Calculated properties

According to PBEsol, Si_In (next to 1 As and 5 P) in In₃P₂As [I4/mmm] (site fraction 1/15) has a density of states within about 0.4 eV of the Fermi level of 0.441 states/eV per atom. According to HSE06, a neutral Y vacancy in Cs2AgYF6 [Fm-3m] (40-atom cell) has a net spin moment of the cell of 2.999 μB and a largest spin moment on one atom of 0.643 μB. At the MACE-MPA-0 (machine-learned potential) level, Si_P in TiP₂O₇ [Pa3̄] (site fraction 1/8) shows a substitution energy of -0.6 eV. According to PBEsol, BaSrHfPbO₆ [Pmmm] has a highest zone-centre vibration of the computed cell of 762.7 cm⁻¹. At the revTPSS level, a (110)-oriented ordered Ge₀.₅Si₀.₅O₂ surface [C222₁] (15.0 Å thick film) shows an electron affinity of 3.9 eV. At the PBE level, the (001) surface of FeTi2S2Se2 [C2/m] (10.5 Å film) (remark: doubtful: it includes the strain energy of another functional's geometry) shows a surface energy of 1.2 J/m². According to PET-OMat-S (machine-learned potential), Zr₄PtPd₃Si₃Ge [Pm] has a bulk modulus of 159 GPa. At the PBE level, a (001)-oriented B27 TiSi surface (9.9 Å thick film) shows a work function of 4.1 eV. At the PBE+D3(BJ) level, Sb₂STe₂ [R3m] shows a hole mass (harmonic mean over directions) of 0.166 m_e. At the PBE level, the (111) surface of L12 TaIr3 [Pm-3m] (6.8 Å film) shows a surface energy of 2.7 J/m². According to HSE06, In_Mo in ordered W₀.₅Mo₀.₅S₀.₅Se₁.₅ [P3m1] (site fraction 1/4) (remark: doubtful: the moment doesn't fit the electron count, so bands are partly filled on this k-mesh) has a theoretical widest gap near the Fermi level of 0.372 eV, a theoretical gap between filled and empty levels of 0.000 eV, a net spin moment of the cell of 1.5 μB and a largest spin moment on one atom of 0.211 μB. According to PBEsol, N substituting for O (next to 1 Nb) in B-Nb2O5 [C2/c] (1 in 20) has a net spin moment of the cell of 1 μB and a largest spin moment on one atom of 0.477 μB.